DFT results

The reaction Ta-O + HCl → Ta-Cl + H-O of one molecule with one Ta-O bond in amorphous Ta2O5 (at one 1.93 Å bond picked as typical, with the attacked Ta bonded to 5 O, and the leaving O to 2 Ta at an angle of 135° to the bond) was studied in PBE0-D3(BJ) on r2SCAN+rVV10 geometries (remark: the same calculation in r2SCAN+rVV10 missed its lab check on reaction energies; a learned potential made the glass; other bonds change too; the search is unsure in glasses with a metal; the molecule falls apart with no barrier; the attacked bond doesn't fully break), where its product-state energy with the free molecule plus empty glass as the zero of energy (negative = more stable) equals 1.17 eV.